DFT results

Cd3AsI3 (Pm, #6) / r2SCAN+rVV10 / ΔEf -0.50 eV atom⁻¹
SnPbSeS (Pmn21, #31) / r2SCAN+rVV10 / ΔEf -0.56 eV atom⁻¹